{"compound": "atomic H adsorbed on Ru(10-15) precovered with 2.4 (Cp) per nm²", "system": "1.69 nm² cell", "method": "rev-vdW-DF2", "remark": "this method missed its lab check on clean surfaces; the search may have missed a lower arrangement of the layer; the clean surface's cell may differ in width", "change in adsorbate binding energy from the clean surface (positive = weakened, negative = strengthened) [eV]": 0.05}